Formula, Functional, Remark, Result
CaSi₂ contact on GaN(0001), r2SCAN with HSE06 band edges, this method failed its lab check, n-type Schottky barrier -0.09 eV; p-type Schottky barrier 3.24 eV
C2/m In2Ge2O7(010) on P-3m1 SrMg2As2(0001), r2SCAN+rVV10 with HSE06 band edges, -, valence band offset ΔE_v (positive if lower in the substrate) -3.31 eV; conduction band offset ΔE_c (positive if lower in the substrate) -1.29 eV